Formula; Theory; Remark; Result
amorphous Sn53In35Zn12 oxide; r2SCAN+rVV10; a learned potential made the glass; "mean Born charge (In) 3.34 e; mean Born charge (O) -2.10 e; mean Born charge (Sn) 4.06 e; mean Born charge (Zn) 2.20 e"
amorphous gallium silicon indium zinc oxide (Ga₀.₆₁Si₀.₂₄In₀.₀₈Zn₀.₀₇O₁.₅₈₅); r2SCAN+rVV10; a learned potential made the glass; "mean Born charge (Ga) 2.89 e; mean Born charge (In) 3.20 e; mean Born charge (O) -1.86 e; mean Born charge (Si) 3.24 e; mean Born charge (Zn) 2.17 e"
amorphous Zn64Al31In5 oxide; r2SCAN+rVV10; a learned potential made the glass; "mean Born charge (Al) 2.67 e; mean Born charge (In) 3.12 e; mean Born charge (O) -1.94 e; mean Born charge (Zn) 2.05 e"
amorphous Hf42Al22La19Zr17 oxide; r2SCAN+rVV10; a learned potential made the glass; "mean Born charge (Al) 2.97 e; mean Born charge (Hf) 4.86 e; mean Born charge (La) 4.21 e; mean Born charge (O) -2.42 e; mean Born charge (Zr) 5.00 e"
amorphous Hf-Ti-O (cation ratio Hf:Ti = 64:36); r2SCAN+rVV10; a learned potential made the glass; "mean Born charge (Hf) 5.18 e; mean Born charge (O) -2.53 e; mean Born charge (Ti) 4.88 e"
amorphous Ge16Se75Te9; r2SCAN+rVV10; a learned potential made the glass; "mean Born charge (Ge) 2.45 e; mean Born charge (Se) -0.61 e; mean Born charge (Te) 0.63 e"
amorphous Se-Ge-Si-As (20 at.% Ge, 12 at.% Si and 5 at.% As, balance Se); r2SCAN+rVV10; a learned potential made the glass; "mean Born charge (As) 1.33 e; mean Born charge (Ge) 2.28 e; mean Born charge (Se) -1.27 e; mean Born charge (Si) 2.36 e"
amorphous aluminum silicon oxide (Al₀.₆₄Si₀.₃₆O₁.₆₈); r2SCAN+rVV10; a learned potential made the glass; "mean Born charge (Al) 2.76 e; mean Born charge (O) -1.73 e; mean Born charge (Si) 3.18 e"
amorphous SiZrCaAlON (24.4 at.% Si, 6.5 at.% Zr, 3.8 at.% Ca, 3.4 at.% Al, 44.6 at.% O and 17.3 at.% N); r2SCAN+rVV10; a learned potential made the glass; "mean Born charge (Al) 2.79 e; mean Born charge (Ca) 2.45 e; mean Born charge (N) -2.30 e; mean Born charge (O) -1.94 e; mean Born charge (Si) 3.26 e; mean Born charge (Zr) 4.44 e"
amorphous Ge35Sb26Se39; r2SCAN+rVV10; a learned potential made the glass; "mean Born charge (Ge) 1.57 e; mean Born charge (Sb) 1.23 e; mean Born charge (Se) -2.18 e"
amorphous Se-Si-Ge (32 at.% Si and 29 at.% Ge, balance Se); r2SCAN+rVV10; a learned potential made the glass; "mean Born charge (Ge) 0.89 e; mean Born charge (Se) -1.65 e; mean Born charge (Si) 1.18 e"
amorphous Hf67Sr33 oxide; r2SCAN+rVV10; a learned potential made the glass; "mean Born charge (Hf) 4.66 e; mean Born charge (O) -2.38 e; mean Born charge (Sr) 2.58 e"
amorphous zirconium yttrium oxide (Zr₀.₈₄Y₀.₁₆O₁.₉₂); r2SCAN+rVV10; a learned potential made the glass; "mean Born charge (O) -2.56 e; mean Born charge (Y) 3.98 e; mean Born charge (Zr) 5.10 e"
amorphous Sb-Te-Se (34 at.% Te and 30 at.% Se, balance Sb); r2SCAN+rVV10; a learned potential made the glass; "mean Born charge (Sb) 3.81 e; mean Born charge (Se) -2.59 e; mean Born charge (Te) -1.77 e"
amorphous As19Si18Se45Te18; r2SCAN+rVV10; a learned potential made the glass; "mean Born charge (As) 1.19 e; mean Born charge (Se) -1.28 e; mean Born charge (Si) 2.33 e; mean Born charge (Te) -0.36 e"
amorphous SiON (40.7 at.% Si, 14.8 at.% O and 44.4 at.% N); r2SCAN+rVV10; a learned potential made the glass; "mean Born charge (N) -2.33 e; mean Born charge (O) -1.97 e; mean Born charge (Si) 3.26 e"
amorphous hafnium yttrium oxide (Hf₀.₆Y₀.₄O₁.₈); r2SCAN+rVV10; a learned potential made the glass; "mean Born charge (Hf) 4.82 e; mean Born charge (O) -2.47 e; mean Born charge (Y) 3.87 e"
amorphous Ga26Ge12Se62; r2SCAN+rVV10; a learned potential made the glass; "mean Born charge (Ga) 2.41 e; mean Born charge (Ge) 2.42 e; mean Born charge (Se) -1.47 e"
amorphous niobium lanthanum oxide (Nb₀.₅₈La₀.₄₂O₂.₀₈); r2SCAN+rVV10; a learned potential made the glass; "mean Born charge (La) 4.41 e; mean Born charge (Nb) 5.44 e; mean Born charge (O) -2.42 e"
amorphous SiC₀.₇₅₄ (2.589 g/cc); r2SCAN+rVV10; a learned potential made the glass; "mean Born charge (C) -2.93 e; mean Born charge (Si) 2.21 e"
amorphous In91Sn9 oxide; r2SCAN+rVV10; a learned potential made the glass; "mean Born charge (In) 3.27 e; mean Born charge (O) -2.16 e; mean Born charge (Sn) 4.01 e"
amorphous Si71P15Mg14 oxide; r2SCAN+rVV10; a learned potential made the glass; "mean Born charge (Mg) 2.03 e; mean Born charge (O) -1.60 e; mean Born charge (P) 3.45 e; mean Born charge (Si) 3.22 e"
amorphous As23Te41Se36; r2SCAN+rVV10; a learned potential made the glass; "mean Born charge (As) 1.85 e; mean Born charge (Se) -1.37 e; mean Born charge (Te) 0.15 e"
amorphous Si52Mg37Al11 oxide; r2SCAN+rVV10; a learned potential made the glass; "mean Born charge (Al) 2.68 e; mean Born charge (Mg) 2.03 e; mean Born charge (O) -1.68 e; mean Born charge (Si) 3.08 e"